| crystal | symmetry | method | net magnetization [μ_B/atom] |
|---|---|---|---|
| Cr4 Se8 Sr1 | R-3m | r2SCAN+rVV10 | 0.8 |
| Cu1 La1 O4 Sr1 | I4mm | DFT (r2SCAN) | 0.0 |
| Au1 Ni4 Sc1 | F-43m | DFT (r2SCAN) | 0.2 |
| Ag2 O7 P2 | C2/c | DFT (r2SCAN) | 0.0 |